4H-SiC, Ir_i, spin magnetic moments of 1 and 0 μB in charge states +2 and +1, respectively, metastable in charge state +2
functional: HSE06
remark: one charge is never the lowest (negative U); such values missed their lab check
emission FWHM at 0 K for electron capture in charge state +2: 0.35 eV

monoclinic HfO2 (P21/c), P on Hf's site, net spin 1 μB at charge 0 and 0 μB at charge -1
functional: HSE06
remark: one charge is never the lowest (negative U); the host also self-traps holes; such values missed their lab check
emission linewidth at 0 K for hole capture by the -1 charge state: 0.56 eV

diamond cubic Si, Zn_Si-C_Si pair, total spin moment of 2 μB in the 0 charge state and 1 μB in the -1 charge state
functional: DD-r2SCAN
remark: the spin is unsure; such values missed their lab check
emission FWHM at 0 K for electron capture in charge state 0: 0.15 eV
emission linewidth at 0 K for hole capture by the -1 charge state: 0.11 eV

beta-Si3N4 (P6_3/m), Sb_N, N site with 3 Si ligands, mean bond length 1.74 Å, net spin moment 1 μB when the charge is -3 and 0 μB when it is -4
functional: DD-r2SCAN
remark: it has rearranged away from the named sites; one charge is never the lowest (negative U); an unsure charge correction; such values missed their lab check
emission linewidth at 0 K for hole capture by the -4 charge state: 0.47 eV